DFT results

VWFe₄ (F-43m) / PBEsol (remark: without LO-TO splitting) / highest optical phonon frequency at Γ 374 cm⁻¹
CaMg₅ZnCu (C2/c) / LDA (remark: doubtful: it includes the strain energy of another functional's geometry) / ΔHf -0.1 eV per atom
tetragonal tungsten bronze K₃Li₂Nb₅O₁₅ (P4/mbm), -1.5% isotropic strain within the (110) plane / HSE06 / volume 12 Å³/atom
Mn₄Rh₄Ir₃RuSi₄ (P-43m) / PBEsol+DMFT / maximum long-time d-shell magnetic moment in the paramagnetic phase 3.769 μ_B / maximum equal-time d-shell moment 3.894 μ_B
K₂CaBr₄ (I4/mmm) / MS-B86bl / calculated minimum direct band gap 4.921 eV
HfNbCSn (P-3m1) / r2SCAN / length of lattice vector a 3.300 angstrom / cell length c 14.05 angstrom / density 10.08 g/cm³ / mean nearest-neighbour distance 2.423 angstrom
Sc₃CrN (Pm-3m) / LDA+SOC (remark: not the ground state) / DOS within ~0.2 eV of EF 1.397 states/eV per atom / highest spin moment of any atom 3.333 μ_B
NaRuBiSbO₆ (R3), +2.4% isotropic strain within the (0001) plane / r2SCAN / ε⊥ (normal to the (0001) plane) -2.758 %
In₄AlP₄Sb (Imm2), at 4 GPa / HSEsol / E_onset (α = 10 μm⁻¹) 2.675 eV / 589 nm reflectivity 30.18 % / RI at 589 nm 3.426 / extinction coefficient k at 193 nm 2.749
IrRh₇ (Fm-3m) / LDA / calculated band gap 0.0 eV
Hg₃Cd₅S₇Se (P3m1), lattice parameters set to Hg₃Zn₅S₇Se values / PBE0@PBE / calculated band gap 1.8 eV
Mg₂Zn₆SeSTe₆ (Cm), lattice parameters set to Cd₂Zn₆SeSTe₆ values / PBEsol / calculated minimum direct band gap 1.245 eV